Computed values

At the r2SCAN level, IrScSi [Pnma, No. 62] shows a mean Bader charge (Sc) of 1.63 e, a mean Bader charge (Ir) of -1.98 e and a mean Bader charge (Si) of 0.35 e.
According to r²SCAN+rVV10, C₆H₇IN₂S [P1̄, No. 2] has an electron mass (at 15° from the normal to the bc plane) of 1.8 m_e, an electron mass (at 4° from [011]) of 2.8 m_e and an electron mass (at 19° from [1−11]) of 7.5 m_e.
According to r²SCAN+rVV10, C14H17ClN2O3 [P-1] has a mean Bader charge (C) of 0.28 e, a mean Bader charge (H) of 0.08 e, a mean Bader charge (O) of -1.19 e, a mean Bader charge (N) of -0.68 e and a mean Bader charge (Cl) of -0.29 e.
At the r2SCAN level, Y6Si2Se3S [C2/m] shows a band centre from the Fermi level (filled shells, S 3p) of -5.19 eV.
According to r²SCAN+rVV10 shifted to the HSE06 gap, Ca4Sb2S [I-42d] has a refractive index at long wavelengths of 2.85, an electronic permittivity of 8.11, a refractive index at 589 nm of 3.62, a birefringence at long wavelengths of 0.087, a birefringence at 589 nm of 0.255 and an onset of direct absorption at 1 per μm of 2.03 eV.
At the r2SCAN level, PdBaSeO₆ [P312, No. 149] shows a field gradient Vzz (O) of -14.8 ×10²¹ V/m², a field gradient's asymmetry (O) of 0.71, a quadrupole coupling size (O) of 9.15 MHz and a highest NQR line (O) of 2.54 MHz.
At the r²SCAN+U shifted to the HSE06 gap level, Na₂NiC₂O₆ [R3̄, No. 148] shows a refractive index at 589 nm (across c) of 1.73 and a refractive index at 589 nm (along c) of 1.53.
At the r²SCAN+rVV10 level, C₃₂H₂₂F₁₀N₂O₆ [P1̄, No. 2] shows an energy above hull of 299 meV/atom, a cohesive energy of 5.11 eV/atom and a density of 1.69 g/cm³.
At the r2SCAN level, Zn₁₅Rh [P6̄m2, No. 187] shows an energy of formation of -0.11 eV/atom.
According to r²SCAN shifted to the HSE06 gap, TbP₅O₁₄ [P2₁/c, No. 14] (remark: 4f levels left out) has an onset of direct absorption at 1 per μm of 8.27 eV, a calculated onset above band gap of 0.74 eV, an onset of direct absorption at 10 per μm of 8.68 eV, a direct absorption at 589 nm of 0.00 per μm and an efficiency of an ideal solar cell 0.5 μm thick by direct absorption of 0.0 %.
At the r2SCAN level, ZrMn6Ge6 [P6/mmm] shows a states at the Fermi level of 0.27 per eV per atom.
According to r²SCAN+rVV10, NpCeSe₂S [Cmcm, No. 63] has a site moments (Ce) of 1.02 μB, a site moments (Np) of 3.59 μB and a site moments (Se) of -0.05 μB.